DFT results

Calculations on Ag₇Al₃ (No. 2) with PET-MAD-S 1.6 (machine-learned potential) yield a bulk modulus of 88 GPa.
Calculations on Hf₄N₃ (No. 160) with r²SCAN (remark: doubtful: the average over energy may be far from the value at the Fermi level itself, and can even change the other way) yield a density of states within about 0.4 eV of the Fermi level of 0.412 states/eV per atom.
With r²SCAN, we obtain for the Al_Ge defect (site 1 of 2) in ScGe₂BiTe₅ (No. 160) (12.5% Al) a density of states within about 0.4 eV of the Fermi level of 0.345 states/eV per atom.
Calculations on Mn₂SeSO₈ (No. 38) with MS2 yield a largest spin moment on one atom of 4.455 μB.
With DFT-LDA, we obtain for the Zn_Tl defect in YbPdTl (No. 157) (1 in 9) (remark: doubtful: it includes the strain energy of another functional's geometry) a substitution energy of 0.10 eV.
Calculations on Bi₃Se₃O (No. 176) with r²SCAN (remark: doubtful) yield a density of states within about 0.4 eV of the Fermi level of 0.306 states/eV per atom.
Calculations on Cd₃S₂Te(112̄0) surface (No. 156) (10.7 Å film) with r²SCAN yield a surface energy of 0.30 J/m2.
Calculations on BaPbCu₄O₄ (No. 119) with HSE yield a volume of 15.9 Å³/atom.
With GGA-PBEsol, we obtain for NbMnCoGa(110) surface (No. 216) (8.3 Å film) a calculated band gap of 0.00 eV.
Calculations on the neutral V_Zr defect (3-fold site) in Zr₄InN₃ (No. 194) (48-atom cell) with r²SCAN yield a density of states within about 0.4 eV of the Fermi level of 0.312 states/eV per atom.
With MACE-MPA-0 (machine-learned potential), we obtain for Y₅GaGe₃ (No. 8) a formation energy of -0.79 eV/atom.
Calculations on Ru₂Co₃Ni (No. 156) with PET-OMat-S (machine-learned potential) yield a bulk modulus of 215 GPa.
Calculations on the Ge_C defect (next to 3 V and 3 Zr) in Zr₃V₂C₅ (No. 12) (1 in 15) with DFT-LDA yield a density of states within about 0.4 eV of the Fermi level of 0.333 states/eV per atom.
With DFT-LDA, we obtain for a neutral Sc-on-Tl antisite in Na2ScTlCl6 (R3) (40-atom cell) a net spin moment of the cell of 2 μB and a largest spin moment on one atom of 0.719 μB.
With GGA-PBEsol, we obtain for the neutral V_Y defect (next to 3 Ge, 2 Se and 1 Te) in Y₆Ge₃Se₂Te (No. 12) (36-atom cell, from the pure elements) a formation energy of 4.58 eV.
Calculations on the In_Ge defect (site 1 of 3) in La₂Cu₃MnGe₄ (No. 21) (1 in 12) with GGA-PBEsol (remark: doubtful) yield a net spin moment of the cell of 11.3 μB.
With r²SCAN+D3(BJ), we obtain for the neutral Fᵢ defect in ZrP₂O₆F₂ (No. 147) (33-atom cell) a calculated gap between filled and empty levels of 0.032 eV.
Calculations on Zr₂TiRuN₄(010) surface (No. 11) (8.0 Å film) with HSEsol (remark: doubtful: it includes the strain energy of another functional's geometry) yield a surface energy of 2.71 J/m2.
Calculations on Rb₂AgRhCl₆ (No. 225) with HSE yield a calculated band gap of 2.16 eV.
Calculations on Au₉AgIn₂ (No. 123) with r²SCAN yield a density of states within about 0.4 eV of the Fermi level of 0.300 states/eV per atom.
Calculations on Pb substituting for Mg in akimotoite (MgSiO3) (R-3) (1 in 8) with GW (G0W0@r²SCAN) yield a calculated widest gap near the Fermi level of 6.787 eV and a calculated gap between filled and empty levels of 6.787 eV. In experiments on undoped MgSiO3 (enstatite, Pbca), the band gap is 8.8 eV (300 K, normal-incidence specular reflectance).
With GGA-PBEsol, we obtain for the Li_Na defect (site 1 of 2) in Na₄AgI₅ (No. 166) (1 in 16) a calculated widest gap near the Fermi level of 2.504 eV and a calculated gap between filled and empty levels of 2.504 eV.
Calculations on MgSnIn₄Se₈ (No. 160) with optB86b-vdW yield a density of states within about 0.4 eV of the Fermi level of 0.226 states/eV per atom.
With GGA-PBEsol, we obtain for the neutral V_F defect (12-fold site) in Ba₂CuF₆ (No. 64) (36-atom cell, from the pure elements) a formation energy of 3.42 eV.
Calculations on the (101) surface of MgS (P42/mnm) (10.5 Å film) with revTPSS yield an electron affinity of 2.87 eV.
With DFT-LDA, we obtain for the Co_Cr defect in WCr₄Al (No. 216) (1 in 16) a density of states within about 0.4 eV of the Fermi level of 0.861 states/eV per atom.
With GGA-PBEsol, we obtain for W₂IrRh(100) surface (No. 139) (5.8 Å film) a surface energy of 3.70 J/m2.
Calculations on CaYPd₄Al₂ (No. 187) with SevenNet-0 (machine-learned potential) yield a formation energy of -0.88 eV/atom.
Calculations on the neutral Hᵢ defect in Mg₃Y₃CuGe₂ (No. 189) (27-atom cell, from the pure elements) with HSE (remark: doubtful: it includes the strain energy of another functional's geometry) yield a formation energy of -0.17 eV.
With HSE, we obtain for a neutral In vacancy (site 2 of 5) in In5Ga2P3As4 (Cm) (42-atom cell) a calculated gap between filled and empty levels of 0.000 eV, a net spin moment of the cell of 1 μB and a largest spin moment on one atom of 0.080 μB.
With GGA-PBEsol, we obtain for the Mg_Zn defect in CrRu₂Zn (No. 123) (12.5% Mg) a density of states within about 0.4 eV of the Fermi level of 0.869 states/eV per atom, a spin polarisation near the Fermi level of 10.59 % and a largest spin moment on one atom of 0.387 μB.
Calculations on SnGe7Se3Te5 (Pm) with GGA-PBEsol yield a calculated gap between filled and empty levels of 0.060 eV.